Computed values

Calculations on InPF6 (space group R-3m) with r2SCAN meta-GGA yield a crystal density of 3.65 g/cm^3, a formation energy ΔE_cp relative to the most competing phases of 34 meV/atom and a cohesive energy per atom of 4.01 eV atom⁻¹.
Calculations on Na3Zn2IrO6 (space group C2/m) with r2SCAN meta-GGA yield a crystal density of 6.23 g/cm^3, a formation energy ΔE_cp relative to the most competing phases of 23 meV/atom, a cohesive energy per atom of 4.03 eV atom⁻¹ and an electronic DOS g(E_F) of 0.11 per eV per atom.
With r²SCAN+rVV10, we obtain for KAuO (space group I4/mmm) a crystal density of 6.63 g/cm^3, a formation energy ΔE_cp relative to the most competing phases of -30 meV/atom and a cohesive energy per atom of 3.47 eV atom⁻¹.
Calculations on MgGa4 (space group Immm) with DFT (PBE) yield a crystal density of 5.28 g/cm^3, a formation energy ΔE_cp relative to the most competing phases of 39 meV/atom, a cohesive energy per atom of 2.44 eV atom⁻¹ and an electronic DOS g(E_F) of 0.40 per eV per atom.
Calculations on NaLiV2O4 (space group Cm) with r²SCAN+U yield a crystal density of 4.01 g/cm^3, a formation energy ΔE_cp relative to the most competing phases of 42 meV/atom and an electronic DOS g(E_F) of 0.20 per eV per atom.
With r2SCAN meta-GGA, we obtain for K2AlNbO5 (space group P-6m2) a crystal density of 3.34 g/cm^3, a formation energy ΔE_cp relative to the most competing phases of 42 meV/atom and a cohesive energy per atom of 5.63 eV atom⁻¹.
Calculations on NaLi2AlH6 (space group R3) with r2SCAN meta-GGA yield a crystal density of 1.26 g/cm^3, a formation energy ΔE_cp relative to the most competing phases of 21 meV/atom and a cohesive energy per atom of 2.48 eV atom⁻¹.
With DFT (PBE), we obtain for Ti2O3 (space group P-4m2) a crystal density of 5.12 g/cm^3, a formation energy ΔE_cp relative to the most competing phases of 47 meV/atom, a cohesive energy per atom of 6.83 eV atom⁻¹ and an electronic DOS g(E_F) of 0.24 per eV per atom. In experiments on Ti2O3 (R-3c), the cohesive energy is 6.641 eV per atom (heats of formation). In experiments on Ti2O3 (corundum, R-3c), the density is 4486 kg/m³ (calculated density).
With DFT (PBE), we obtain for Zr5B4Cl (space group P-3m1) a crystal density of 5.69 g/cm^3, a formation energy ΔE_cp relative to the most competing phases of 19 meV/atom, a cohesive energy per atom of 6.60 eV atom⁻¹ and an electronic DOS g(E_F) of 0.37 per eV per atom.
With r²SCAN+rVV10, we obtain for NbTe2I2 (space group C2/m) a crystal density of 6.04 g/cm^3, a formation energy ΔE_cp relative to the most competing phases of 22 meV/atom and a cohesive energy per atom of 3.41 eV atom⁻¹.
Calculations on ZnThSnBr8 (space group I-4) with r2SCAN meta-GGA yield a crystal density of 5.06 g/cm^3, a formation energy ΔE_cp relative to the most competing phases of 48 meV/atom and a cohesive energy per atom of 3.30 eV atom⁻¹.
With DFT (PBE), we obtain for Sc2WB6 (space group R-3m) a crystal density of 6.73 g/cm^3, a cohesive energy per atom of 6.83 eV atom⁻¹ and an electronic DOS g(E_F) of 0.09 per eV per atom.
Calculations on V2Ga5Al (space group P4/mmm) with r2SCAN meta-GGA yield a crystal density of 6.93 g/cm^3, a formation energy ΔE_cp relative to the most competing phases of 41 meV/atom, a cohesive energy per atom of 3.60 eV atom⁻¹ and an electronic DOS g(E_F) of 0.18 per eV per atom.
Calculations on RbBOF2 (space group Pnma) with r2SCAN meta-GGA yield a crystal density of 3.40 g/cm^3 and a cohesive energy per atom of 5.27 eV atom⁻¹.
Calculations on CaZnSn (space group P63mc) with DFT (PBE) yield a crystal density of 5.14 g/cm^3, a cohesive energy per atom of 2.58 eV atom⁻¹ and an electronic DOS g(E_F) of 0.13 per eV per atom.
With r2SCAN meta-GGA, we obtain for Li4Sr3Ge2N6 (space group C2/m) a crystal density of 4.46 g/cm^3 and a cohesive energy per atom of 3.94 eV atom⁻¹.